DFT results

r2SCAN meta-GGA run on Zr at the bcc Mo Σ11 (332)[11̄0] symmetric tilt boundary, Mo substitutional site, 1.9 Å off the boundary plane, 1 solute/0.93 nm² (remark: this method missed its lab check) finished: segregation energy from a substitutional site in bulk Mo (negative if bound) = 0.37 eV